DFT results

Task: estimate the GGA-PBEsol result for the Σ7 (21-30)[0001] symmetric tilt grain boundary in hcp Ru (tensile loading along the GB normal, 0 K, lateral cell constrained, 54 sites, minimum in-plane width 4.3 Å, GBs 12 Å apart) (remark: not checked against measurements).
Answer: change in the ideal tensile strength from the perfect crystal's (that being pulled the same way in its smallest cell) -31.5 %